Within DD-PBE0 on HSE06 geometries, a vacancy–C defect pair (Vac_Al–C_Al) in α-Al2O3 (R-3c) (charge -1, spin 1/2, about C1 symmetry, nucleus: Al with 6 O at 1.83 to 1.98 Å, 1.93 Å from the atom with the most spin) is found to have a ²⁷Al quadrupolar coupling constant of 7.19 MHz and a spin density integrated over the atom's Voronoi cell of -0.005 electrons.
Within PBEsol on HSE06 geometries, a H interstitial defect (H_i) in wurtzite AlN (charge 0, spin 1/2, about C3v symmetry, nucleus: Al with 4 N at 1.88 to 1.90 Å, 3.96 Å from the atom with the most spin, mean of 3 alike) (remark: this charge is never the stable one) is found to have a ²⁷Al quadrupolar coupling constant of 1.73 MHz and a spin density integrated over the atom's Voronoi cell of 0.013 electrons.